{"formula": "Th2Zn17-type Y2Co17", "xc": "r²SCAN", "mean atomic volume [Å^3/atom]": 13}
{"formula": "EuMgMo2N4", "sg": "P-3m1", "xc": "r²SCAN", "remark": "the magnetic order is undecided", "total magnetic moment per atom [μB/atom]": 0.9}
{"formula": "Cs2RuO4", "sg": "C2/m, #12", "xc": "r²SCAN+rVV10", "theoretical density [g/cc]": 4.67, "energy above the lowest-energy combination of other phases [meV per atom]": 16, "cohesive energy (E_coh) [eV/atom]": 4.32}
{"formula": "BeHAsO4·H2O", "sg": "P1, #1", "xc": "r²SCAN+rVV10", "calculated direct gap E_g^dir [eV]": 5.18}